DFT results

r2SCAN+rVV10 run on BaSc2HfO6 in P4/mmm, #123 finished: mean electron mass = 0.63 m_e
PBEsol+U run on LaBiSc2O6 in R32, #155 finished: mean electron mass = 0.49 m_e
GGA-PBEsol run on TlBr in Pm-3m, #221, using the TlCl cell parameters (remark: doubtful) finished: mean electron mass = 0.25 m_e; vs observed: unstrained TlBr (cubic, Pm-3m): electron mass = 0.5 m_e (polaron)
WC run on HfSe2, sheet finished: mean electron mass = 0.30 m_e
r2SCAN+rVV10 run on Ba3HfTi2O9 in P4mm finished: mean electron mass = 0.70 m_e
GGA-PBEsol run on GaScO3 in R-3c, #167 finished: mean electron mass = 0.40 m_e
GGA-PBEsol run on AgAlSSe in Cc, #9 finished: mean electron mass = 0.16 m_e
r²SCAN run on LaYAlGaO6 in R3, #146, under biaxial strain of +1.5% in the (0001) plane finished: mean electron mass = 0.59 m_e